Computed values

NaSrVO4 (space group P21/c) was studied in r²SCAN+SOC, where its SOC-corrected r2SCAN band gap equals 4.20 eV.
orthorhombic SnCaO₃ was studied in r²SCAN+SOC, where its SOC-corrected r2SCAN band gap equals 3.25 eV. Experiment gives it an optical gap of 4.44 eV (perovskite).
InSiTe₃ (space group C2/m) was studied in r²SCAN+SOC, where its SOC-corrected r2SCAN band gap equals 0.66 eV.
Within r²SCAN+SOC, the lithium silver fluoride LiAgF₄ (space group C2/c) is found to have a SOC-corrected r2SCAN band gap of 1.78 eV.
Within r²SCAN+SOC, Hf(H₂PO₄)(PO₄)·2H₂O (space group P2₁) is found to have a SOC-corrected r2SCAN band gap of 5.96 eV.
Ba₃RhC₃N₃ (space group P6₃/m) was studied in r²SCAN+SOC, where its SOC-corrected r2SCAN band gap equals 0.55 eV.
Ba5Zr2N6 (space group C2/c) was studied in r²SCAN+SOC, where its SOC-corrected r2SCAN band gap equals 1.47 eV.
the rubidium gallium tin fluoride RbGaSnF₆ (space group P3) was studied in r²SCAN+SOC, where its SOC-corrected r2SCAN band gap equals 5.00 eV.
Within r²SCAN+SOC, the strontium bismuth gallium oxide Sr₂BiGaO₆ (space group P2₁/c) is found to have a SOC-corrected r2SCAN band gap of 1.24 eV.
Within r²SCAN+SOC, GeSi2As4 (space group I-42m) is found to have a SOC-corrected r2SCAN band gap of 0.17 eV.
the cesium rubidium hafnium oxide CsRbHfO₃ (space group C2/c) was studied in r²SCAN+SOC, where its SOC-corrected r2SCAN band gap equals 4.01 eV.
the barium copper arsenide BaCuAs (space group P2₁3) was studied in r²SCAN+SOC, where its SOC-corrected r2SCAN band gap equals 0.97 eV.
Ag8SeF6 (space group R-3) was studied in r²SCAN+SOC, where its SOC-corrected r2SCAN band gap equals 0.08 eV.
Within r²SCAN+SOC, ordered Cs₀.₇₅Na₀.₂₅Si (space group Cmcm) is found to have a SOC-corrected r2SCAN band gap of 1.55 eV.
the sodium scandium indium oxide Na₃Sc₂InO₆ (space group C2/m) was studied in r²SCAN+SOC, where its SOC-corrected r2SCAN band gap equals 4.31 eV.
Within r²SCAN+SOC, Al₃AgAs₂Se₂ (space group P4̄m2) is found to have a SOC-corrected r2SCAN band gap of 1.60 eV.
ordered Cs₁.₅K₀.₅HgF₄ (space group P3̄m1) was studied in r²SCAN+SOC, where its SOC-corrected r2SCAN band gap equals 3.37 eV.
Within r²SCAN+SOC, C₁₄H₁₄N₄ (space group P1̄) is found to have a SOC-corrected r2SCAN band gap of 3.27 eV.
the silver gallium oxide AgGaO₂ (space group R3m) was studied in r²SCAN+SOC, where its SOC-corrected r2SCAN band gap equals 0.83 eV. In experiments on AgGaO2 (β, cristobalite type), the band gap is 2.18 eV.
C14H12BrNO (space group P21) was studied in r²SCAN+SOC, where its SOC-corrected r2SCAN band gap equals 3.09 eV.
Within r²SCAN+SOC, C₁₀H₂₂O₄ (space group P2₁/c) is found to have a SOC-corrected r2SCAN band gap of 6.30 eV.
the bismuth magnesium titanium oxide Bi₂MgTiO₆ (space group P2₁/c) was studied in r²SCAN+SOC, where its SOC-corrected r2SCAN band gap equals 2.23 eV.
Within r²SCAN+SOC, CuLi₂AsO₄ (space group Pmn2₁) is found to have a SOC-corrected r2SCAN band gap of 0.95 eV.
NaScB14 (space group Imma) was studied in r²SCAN+SOC, where its SOC-corrected r2SCAN band gap equals 0.64 eV.